Computed values

beta-Ga2O3 [C2/m], Li–C defect pair (Li_{Ga}–C_{O}), charge +2, on the O site with 3 Ga at 1.84 to 1.94 Å, the O site with 4 Ga at 1.87 to 2.07 Å and the Ga site with 6 O at 1.94 to 2.08 Å, atom: O with 1 C at 1.30 Å, 1 Ga at 2.01 Å and 1 Li at 2.25 Å, part of the defect by HSE06 ΔSCF on r2SCAN geometries (remark: such values missed their lab check) -> O 1s core-level binding energy shift relative to the average over O sites in the perfect crystal 2.38 eV
3R-MoS2 [R3m], Ca on Mo's site by HSE06 hybrid DFT (remark: a further charge may be stable) -> upper limit of the stable charge-state range 0.00 e
S diffusion toward the bulk at the Pd(111) surface, 1.7 S/nm², most stable site at depth ≤ 2.15 Å → most stable site at 2.15–4.3 Å depth by rev-vdW-DF2 + harmonic transition-state theory (remark: not checked against measurements; a host atom moved far off its site; the saddle leads to a state with a displaced host atom) -> decimal logarithm of the rate constant k in reciprocal seconds at 200 °C -4.6, decimal logarithm of the rate constant k in reciprocal seconds at 300 °C -1.5, decimal logarithm of the rate constant k in reciprocal seconds at 400 °C 0.6
hydroxylated monoclinic HfO2(-111), with 2.3 terminal OH and 2.3 bridging OH per nm², C atom (bonded to 3 H and Hf) of intact adsorbed HfCp2Me2, coverage 0.76 per nm² by PBEsol ΔSCF on r2SCAN+rVV10 geometries (remark: not checked against measurements) -> core-level C 1s binding-energy shift (relative to C bonded to 3 H and Hf in gaseous HfCp2Me2) -0.21 eV
gaseous Si(allyl)H3, name: (allyl)silane by binary-encounter-Bethe (BEB) theory on Hartree-Fock orbitals with an ωB97M-V threshold (remark: this method missed its lab check) -> maximum total electron ionization cross section σ_max 11.5 Å²
H3PO4-induced splitting of TaO(OH)2-OTaO(OH)2 (Ta2O5 model cluster) at its Ta–O bond under aqueous conditions, no further explicit waters, etchant at 1 mol/L, a path on which the metal first binds the new group by ωB97M-V/SMD//B3LYP-D4 (remark: this method missed its lab check; includes the metal's uptake of water; the metal may hold too few waters; forms with a further bridge, which can be much lower, were left out) -> electronic energy of the product complex relative to the isolated reactants -78.8 kJ mol⁻¹
amorphous Ga-Zn mixed oxide with a molar Ga-to-Zn ratio of 2:1, O atom (neighbours Ga at 1.86 Å (which has 4 O), Ga at 1.98 Å (5 O), Ga at 2.00 Å (4 O), Ga at 2.14 Å (4 O); 3.1 Å from the defect) at an O vacancy (charge +1; the missing O was bonded to 2 Ga and 1 Zn; nearest metals Ga at 1.7 Å, Zn at 2.3 Å, Ga at 3.1 Å, Ga at 3.3 Å and Ga at 3.4 Å) by r2SCAN meta-GGA (remark: not checked against measurements; a learned potential made the glass; it may ionize in a larger cell; this form is never the stable one in HSE06) -> oxygen-17 isotropic hyperfine coupling (HFC) -69.7 MHz, principal ¹⁷O hyperfine coupling constant of smallest magnitude -61.2 MHz, intermediate-magnitude ¹⁷O A-tensor principal component -61.4 MHz, oxygen-17 principal hyperfine parameter A of largest magnitude -86.5 MHz
decomposition of surface-bound CH3CH2I to surface-bound CH3CHI and H on Rh(111) with 9.9 coadsorbed CO per nm², in-plane cell area 1.01 nm² by rev-vdW-DF2 (remark: this method missed its lab check on clean surfaces' barriers) -> energy barrier for the surface reaction from the adsorbed initial state 1.25 eV, transition-state energy referenced to the vapor-phase reactant 0.37 eV
amorphous In-Ga mixed oxide with a molar In-to-Ga ratio of 1:2, Ga atom (with a share of the trapped electrons; neighbours O at 1.88, 1.88 and 1.89 Å; nearest metal In at 2.61 Å; 3.06 Å from the defect) at interstitial H (charge -1; as a hydroxyl; nearest metals Ga at 2.3 Å, In at 2.5 Å, In at 2.5 Å, In at 2.8 Å and Ga at 3.1 Å) by r2SCAN meta-GGA (remark: not checked against measurements; a learned potential made the glass; metals trap two of the electrons, and in HSE06 such forms are almost never as stable as charge +1; includes a lasting rearrangement of the glass; without the cell's charged background, about 0.2 eV higher per unit of positive charge; with the core hole its sign may differ) -> initial-state Ga 1s core-level binding energy shift relative to the Ga average in the defect-free film -0.02 eV, defect-induced initial-state shift in the Ga 1s binding energy of the same atom 0.28 eV
amorphous In-Ga mixed oxide with a molar In-to-Ga ratio of 1:1, O atom (bonded to 1 In and 2 Ga; 2.60 Å from the defect) at an O vacancy (charge +2; the missing O was bonded to 1 In and 2 Ga; nearest metals Ga at 1.8 Å, Ga at 2.3 Å, In at 2.5 Å, In at 3.1 Å and In at 3.4 Å) by LAK on r2SCAN geometries (remark: such values missed their lab check; a learned potential made the glass) -> ¹⁷O quadrupolar coupling constant C_Q 4.96 MHz
the reaction WO2Cl2* → WOCl2* + O* on Si-terminated tetragonal WSi2(112) precovered with 18.5 W per nm², 1.24 nm² cell by rev-vdW-DF2 (remark: this method missed its lab check on clean surfaces' barriers; the barrier may be too high, as the path starts above the reactants' lowest state; the surface itself rearranges; the layer is metastable; only an estimate, as no saddle converged; the clean surface's value is doubtful; further bonds break past the saddle) -> transition-state energy relative to that on the clean surface, both referenced to the gas phase -4.73 eV
zincblende GaAs, Ga-on-As antisite defect (Ga_{As}), spin magnetic moments of 1 and 0 μB in charge states -1 and -2, respectively by HISS (remark: from an extrapolated curve; such barriers missed their lab check, and real ones can be far lower) -> classical hole capture barrier at charge -2 from the configuration coordinate diagram 0.69 eV
one tin atom incorporated on the ruthenium sublattice of RuAl at 2.1 Å below the Al/Ru-terminated (110) face by r2SCAN+rVV10 on rescaled rev-vdW-DF2 geometries (remark: the same calculation in rev-vdW-DF2 missed its lab check on pure metals; the slab may have a lower magnetic state) -> ΔE_sub for host + α-Sn(s) → Sn-substituted host + Ru(s) 0.84 eV, solute segregation energy (zero at the corresponding site 4.2 Å deep, negative where this site is more stable) -0.44 eV
amorphous-phase La2O3, reaction La-O + NH3 → La-NH2 + H-O of one molecule with one La-O bond, at one 3.6 Å bond picked for a low transition state and for a low product, with the attacked La bonded to 6 O, and the leaving O to 4 La at angles of 75°, 89°, 133° and 148° to the bond by PBE0-D3(BJ) on r2SCAN+rVV10 geometries (remark: a learned potential made the glass; the molecule falls apart with no barrier; the attacked bond doesn't fully break) -> calculated product-state energy gap of the cell at the Gamma point 5.58 eV
reactant complex of the gas-phase protolysis SiH(N(CH3)2)3 + HCl → SiHCl(N(CH3)2)2 + HN(CH3)2, singlet spin state by r2SCAN-D4//ωB97X-D3(BJ) (remark: not checked against measurements) -> 298 K enthalpy referenced to the isolated reactants -49.0 kJ mol⁻¹
amorphous In-Zn mixed oxide with a molar In-to-Zn ratio of 2:1, O atom (neighbours Zn at 1.95 Å (which has 4 O), In at 2.09 Å (6 O), In at 2.11 Å (6 O)), defect-free quenched configuration #2, spectral broadening 1 eV, measured ZnO peak used as the energy calibration standard by r2SCAN with half a core hole (remark: not checked against measurements; a learned potential made the glass) -> peak absorption cross section at the oxygen K edge (1st peak out of 4) 0.94 Mb, cross section at the 2nd of 4 maxima in the O K-edge NEXAFS 0.80 Mb, O K-edge XANES intensity at the top of peak 3 of 4 (as a cross section) 0.73 Mb, O K-edge NEXAFS peak height (absolute cross section, 4th of 4 peaks) 0.51 Mb
ZrO2 in the tetragonal P42/nmc structure with Ga replacing 12.5% of the cations, charge-balanced by vacancies on 3.12% of the O sites, 0% biaxial strain relative to the polar phase's (111) plane, lowest-energy orientation for this phase, one Zr28Ga4O62 SQS cell by HSE06 on r2SCAN+rVV10 geometries (remark: not checked against measurements; the tetragonal cell is distorted, and is tetragonal only on average) -> calculated band gap Eg (counting any defect levels) 5.38 eV
molybdenum carbide (MoC) [P-6m2], interstitial Ga diffusion by r2SCAN meta-GGA -> Bader atomic charge of gallium in the transition-state configuration 0.30 e, μ(Ga) at the transition state 0 μB, relaxation volume at the saddle point 16.6 Å3, d_min(Ga-C) at the TS 2.03 angstrom, d_min(Ga-Mo) at the TS 2.28 angstrom
Mg3CdTe4 [P-43m], Re on Mg's site, an ordered alloy by DD-RSH-CAM -> Re–Te nearest-neighbour bond length for charge 0 2.78 angstrom, Re displacement from the ideal lattice site, charge state 0 0.00 angstrom, Re–Te nearest-neighbour bond length for charge -1 2.75 angstrom, Re displacement from the ideal lattice site, charge state -1 0.00 angstrom
amorphous InGaZnO_x (In/Ga/Zn molar ratio 2/1/1), O atom (neighbours Ga at 1.85 Å (which has 4 O), Zn at 1.99 Å (4 O), In at 2.12 Å (6 O), In at 2.33 Å (5 O)), defect-free quenched configuration #5, spectral broadening 1 eV, measured ZnO peak used as the energy calibration standard by r2SCAN with half a core hole (remark: such values missed their lab check; a learned potential made the glass) -> O K-edge absorption onset at a cross section of 0.25 Mb 532.59 eV, O K-edge absorption centroid position in the 528–548 eV window 539.08 eV, E_peak (O K-edge XAS, peak 1 of 2) 534.5 eV, energy of the 2nd of 2 peaks in the O K-edge XANES 538.3 eV
the third transition state in the aqueous cleavage of the Si-N bond of Si(SiH3)2(NH2)-NHSiH3 (a cluster model of silicon-rich nitride) by OH⁻, 3 further explicit waters, etchant at 1 mol/L, associative path; at this point: Si-O forms by ωB97M-V/SMD//B3LYP-D4 -> Wiberg bond order between the central Si and the leaving N 0.70, partial charge on the central Si from IAO population analysis 1.11 e, IAO-derived partial atomic charge on the N being displaced -1.18 e, Si-O WBO (bond being formed) 0.11
gas-phase electron-impact dissociative ionization WF5(NiPr2) + e⁻ → NiPr2⁺ (rearranged) + WF5 + 2e⁻ by PBE0-D3(BJ)//ωB97X-D3(BJ) (remark: not checked against measurements) -> thermochemical threshold at 0 K 7.61 eV
anatase TiO2 [I4_1/amd], Ti vacancy (V_{Ti}), total spin moment of 2 μB in the 0 charge state and 1 μB in the -1 charge state, with a metastable structure in the 0 charge state by HISS (remark: one charge is never the lowest (negative U); such values missed their lab check) -> Franck–Condon energy EFC in final charge state 0, from the ground-state geometry of initial charge state -1 1.70 eV, Franck–Condon energy EFC in final charge state -1, from the ground-state geometry of initial charge state 0 2.25 eV
hafnium nitride (HfN) [Fm-3m], one He atom captured by the N monovacancy, He neighbors: 3 Hf + 3 N, incl. vacancy formation energy, μ(He) from He(g), μ(N) from elemental N by r2SCAN meta-GGA (remark: not checked against measurements) -> E_sol (no ZPE) 6.94 eV, ZPE-corrected solution energy 7.05 eV